First-principles data

At the EAM (force field) level, Ta$_2$CuPdAl$_2$ [C2/m, monoclinic] (remark: doubtful: it relaxed to a cell whose proportions differ from the given one's by over 8%) shows a lowest optical phonon at the zone centre (negative if imaginary) of -61.67 cm⁻¹. According to DFT (PBEsol), MoN [P6$_3$/mmc, hexagonal] (-1.2% biaxial strain in the (11-20) plane) has a lowest optical phonon at the zone centre (negative if imaginary) of 119.2 cm⁻¹. According to PBEsol+U, PbHgTeSe [Cm, monoclinic] (remark: doubtful) has a hole mass (harmonic mean over directions) of 0.500 m_e. At the SCAN+rVV10 level, WAlInO6 [P-31c] shows a calculated smallest direct gap of 3.259 eV. At the HISS level, PdIn$_2$ [Fm$\bar{3}$m, cubic] shows a bulk modulus of 91 GPa. According to DFT (PBEsol), Ba$_4$Te$_3$Se [Pm$\bar{3}$m, cubic] has an energy of formation of -1.84 eV per atom. At the HSE03 level, CoAlSi [P21/m] (at 3 GPa) shows a calculated band gap of 0.00 eV. According to MACE-MPA-0 (machine-learned potential), Sc$_2$ZrGaC [P4/mmm, tetragonal] has a shear modulus (Hill average) of 85.42 GPa, a Young's modulus (Hill average) of 203.3 GPa, an elastic constant C11 of 215.4 GPa, an elastic constant C12 of 54.69 GPa, an elastic constant C13 of 50.67 GPa and an elastic constant C33 of 243.0 GPa. According to DFT (r2SCAN), Ca$_2$Pd$_2$CoNiP$_4$ [C222, orthorhombic] has a net moment of 0.15 μB per atom. According to PET-MAD-S 1.6 (machine-learned potential), HfPtGe [P63mc] (remark: without LO-TO splitting) has a top optical phonon of 215 cm⁻¹. At the GAM level, Sn$_4$Zn$_2$S$_3$Se$_3$ [P3m1, trigonal] (remark: without LO-TO splitting) shows a top optical phonon of 274 cm⁻¹. According to DFT (r2SCAN), MoAsP [C2/m, monoclinic] has a density of 7.007 g/cm³, a mean distance to the nearest neighbour of 2.486 Å, a lattice constant a of 8.777 Å, a lattice constant b of 3.252 Å, a lattice constant c of 7.597 Å and a β of the conventional cell of 118.1 °. According to hybrid DFT (HSE06), Sc2PN [R-3m] has an energy of formation of -1.69 eV per atom. According to hybrid DFT (HSE06), RuPt$_5$ [Cmmm, orthorhombic] has a density of states within about 0.2 eV of the Fermi level of 1.114 states/eV per atom. At the DFT (r2SCAN) level, PbSe$_2$ [I4/mcm, tetragonal] (+0.75% uniaxial strain along [100]) shows an energy relative to the unstrained cell of 0.108 meV/atom and a uniaxial stress, positive in tension of 0.166 GPa. At the DD-PBE0 level, InVO$_4$ [Pnc2, orthorhombic] shows a calculated band gap of 3.85 eV. According to DFT (PBEsol), Ga$_3$Al$_2$As$_4$Sb [R3m, rhombohedral] has a volume of 23.9 Å³ per atom. According to hybrid DFT (HSE06), BaGd$_2$O$_3$ [C2/m, monoclinic] has a volume of 16.3 Å³ per atom. At the DFT (r2SCAN) level, Rb3CdH5 [I4/mcm] shows a lowest optical phonon at the zone centre (negative if imaginary) of 38.30 cm⁻¹, a mean electronic relative permittivity of 2.905, a long-wavelength refractive index (mean over directions) of 1.704 and a birefringence (extraordinary less ordinary index) of 0.023. According to SevenNet-0+D3(BJ) (machine-learned potential), SrCaSn$_2$O$_6$ [Imm2, orthorhombic] has a volume of 13.1 Å³ per atom. At the DFT (r2SCAN) level, Zn$_3$AsCl$_3$ [Pm, monoclinic] shows a mean distance from Cl to its 2 nearest neighbours of 2.401 Å. According to DFT (r2SCAN), YVOSe$_2$ [C2/m, monoclinic] has a volume of 18.0 Å³ per atom. At the HSEsol+SOC level, Ba2ZnSeO6 [Fm-3m] shows a calculated band gap of 1.36 eV. At the LAK level, LiIn$_2$PS$_2$ [I$\bar{4}$m2, tetragonal] (remark: doubtful: it includes the strain energy of another functional's geometry) shows an energy of formation of -0.98 eV per atom. According to PBEsol+D3, SrMg$_2$AsP [P3m1, trigonal] (1 + 1 superlattice) has a mean electron mass of 0.34 electron masses. According to LDA (VWN), SrCaPCl [P3m1] (remark: doubtful) has a hole mass (harmonic mean over directions) of 1.338 m_e. According to hybrid DFT (HSE06), K$_2$RhO$_2$F [P$\bar{3}$m1, trigonal] has a lowest optical phonon at the zone centre (negative if imaginary) of 99.00 cm⁻¹. According to DFT-LDA, Na$_3$AlAs$_2$ [Ibam, orthorhombic] has a volume of 22.8 Å³ per atom. According to HISS, B$_3$AlN$_3$As [Cm, monoclinic] has a shear modulus (Hill average) of 197.1 GPa, a Young's modulus (Hill average) of 470.1 GPa, a Poisson's ratio (Hill average) of 0.193, a Vickers hardness (empirical estimate) of 29.76 GPa, a longitudinal speed of sound in a polycrystal of 11.04 km/s and a transverse speed of sound in a polycrystal of 6.810 km/s. According to DFT (r2SCAN), Fr$_2$Mn$_2$BrCl$_5$ [Amm2, orthorhombic] (remark: not the ground state) has an energy of formation of -1.90 eV per atom. According to AK13, Y2AlN3 [Immm] has a calculated band gap of 1.44 eV. According to r2SCAN+D4, SiO$_2$ [Cc, monoclinic] has a lowest optical phonon at the zone centre (negative if imaginary) of 48.62 cm⁻¹, a mean electronic relative permittivity of 2.176 and a long-wavelength refractive index (mean over directions) of 1.475. Experiment gives it a refractive index of 1.47 (tridymite, at 589 nm, average over directions). Experiment gives SiO2 (α-quartz, P3121) an electronic permittivity of 2.4.